Computed values

Formula  System  Functional  Remark  Result
InGaZnO$_4$ in the amorphous state  Ga atom (bonded to 4 O at 1.82 to 1.87 Å), melt-quench model no. 2, without defects  r²SCAN with semicore states  such values missed their lab check; a learned potential made the glass  quadrupole coupling C_Q of ⁷¹Ga 28.0 MHz
non-crystalline In–Ga–Zn oxide with [In]:[Ga]:[Zn] = 2:1:2  O atom (of those within 4 Å) whose 1s level changes most at an O vacancy holding one H (charge -1; with two electrons trapped on metals)  r²SCAN ΔSCF  not checked against measurements; a learned potential made the glass; without the cell's charged background, about 0.2 eV higher per unit of positive charge; most sites may ionize in a larger cell; some sites aren't minima in HSE06; some sites include a lasting rearrangement of the glass; most sites are probably less stable than at charge +1  core-level O 1s binding-energy shift (relative to its element's mean in the defect-free film, mean over 10 sites) -0.19 eV; core-level O 1s binding-energy shift (relative to its element's mean in the defect-free film, lowest of 10 sites) -0.92 eV; core-level O 1s binding-energy shift (relative to its element's mean in the defect-free film, highest of 10 sites) 0.63 eV
Be + Te system (two neutral atoms in free space)  lowest-lying state found, central collision (b = 0), energy in the centre-of-mass frame  scalar-relativistic r²SCAN  not checked against measurements  distance of closest approach (at 1 eV) 1.606 Å; distance of closest approach (at 3 eV) 1.522 Å; distance of closest approach (at 10 eV) 1.345 Å; distance of closest approach (at 30 eV) 1.099 Å; distance of closest approach (at 100 eV) 0.811 Å; distance of closest approach (at 300 eV) 0.588 Å
gaseous BCl2(NSi2H6)  name: dichloro(disilylamino)borane  CCSD(T)//ωB97X-D3(BJ)  -  vertical ionization energy 10.62 eV
H_O in a-InGaO (In:Ga = 3:1)  q = +1, H–Ga = 1.57 Å, nearest O at 2.71 Å from H  r²SCAN  a learned potential made the glass; this method's wavenumbers just missed their lab check  highest harmonic wavenumber of H 1844 cm-1; Bader charge of H -0.42 e
reaction in water in which HO$_2$⁻ retains its O–O bond while cleaving the Si–O bond of a Si(OH)$_3$-OSi(OH)$_3$ cluster used to model SiO$_2$  explicit solvation by 3 further H2O, 1 mol dm⁻³ etchant, by an associative mechanism  PBE0-D3(BJ)/SMD//B3LYP-D4  this method missed its lab check  Gibbs energy barrier at 25 °C (largest rise from the reactants or any minimum reached first) 64.6 kJ/mol; log10 of the Eyring rate per bond in s⁻¹ (25 °C, 1 mol/L of etchant) 1.5
a-HfO$_2$/a-InGaZnO$_4$ interface with a nearby oxygen vacancy  z = 0.7 Å into a-InGaZnO$_4$ (z = 0 at interface 1), bonding neighbors: 1 Hf, 1 In, 1 Zn  TASK  one site in one model; a nearby site is lower; a lower state of another sort isn't counted; a lower structure may be missing; the same calculation in HSE06 missed its lab check  effective correlation energy U (charge +1) -0.26 eV
an isolated pair of neutral P and Pd atoms  lowest electronic state found, the interaction energy over the bare nuclei's repulsion  scalar-relativistic r²SCAN  not checked against measurements  screening function (0.25 Å apart) 0.188; screening function (0.3 Å apart) 0.149; screening function (0.35 Å apart) 0.121; screening function (0.4 Å apart) 0.0977; screening function (0.45 Å apart) 0.0785; screening function (0.5 Å apart) 0.0640
gas-phase oxidative addition Ru(tmm)(CO)2 + HI → RuH(tmm)I(CO)2  tmm: trimethylenemethane  PW6B95-D3(BJ)//ωB97X-D3(BJ)  the same calculation in ωB97M-V missed its lab check on transition metals' reaction enthalpies; a species has a lower, rearranged form; a species is a high-lying triplet, not what would really form  reaction enthalpy at 298 K 39.4 kJ/mol
interstitial Mo in amorphous Al$_2$O$_3$  lowest-energy site per supercell, averaged over supercells  r²SCAN+rVV10 on r²SCAN geometries  not checked against measurements; a learned potential made the glass  transition level above valence band (+4/+3) 1.11 eV; transition level above valence band (+3/+2) 2.67 eV; transition level above valence band (+2/+1) 3.22 eV; transition level above valence band (+1/0) 3.26 eV
Si(110):H with one H on every top-layer Si atom, after uptake of 4.8 HCl per nm²  lateral cell area of 1.25 nm²  HSE06//r²SCAN+rVV10  a rebuilt layer, which a real surface needn't reach; r2SCAN+rVV10 missed its lab check on level shifts  shift of the vacuum level from the unmodified surface (against the potential deep in the slab) 0.87 eV
amorphous SiO2 with 4.1 OH per nm²  reaction O-H* + Hf(NEtMe)4 → O-Hf(NEtMe)3* + HNEtMe (Hf(NEtMe)4 = tetrakis(ethylmethylamido)hafnium) at a full inhibitor layer of bis(dimethylamino)dimethylsilane (bound by SiMe2(NMe2)2 + H* → SiC4H12N* + C2H7N; 2.1 per nm²), 1.45 nm² cell, gas at 10 Pa  transition-state theory on r²SCAN+rVV10  not checked against measurements; from a constrained structure, not a true saddle; one patch of a glass that a learned potential made; the slab has a lower form; with estimated vibrations  log10 of the net rate per site in s⁻¹, ignoring competing reactions (150 °C) -9.3; log10 of the net rate per site in s⁻¹, ignoring competing reactions (250 °C) -9.1; log10 of the net rate per site in s⁻¹, ignoring competing reactions (350 °C) -8.9